Simulation summary

* Ga₃In₃N₄As₂ in P3m1, No. 156, Sn atom occupying a Ga lattice site (site 2 of 3), 1 of 9 replaced: HSE06 hybrid DFT substitutional energy 1.0 eV
* LaMg₈Sb₆ in R3̄, No. 148, Bi atom occupying a Sb lattice site, 1 of 12 replaced: DFT (PBEsol) substitutional energy 0.4 eV
* SnRh₂BaAs in I4mm, No. 107, P atom occupying an As lattice site, 1 of 5 replaced: BEEF-vdW (remark: doubtful: it includes the strain energy of another functional's geometry) substitutional energy -0.5 eV
* MnFe2Si in Fm-3m, Re substituting for Mn, 1 in 8: MACE-MPA-0 (machine-learned potential) substitutional energy 1.1 eV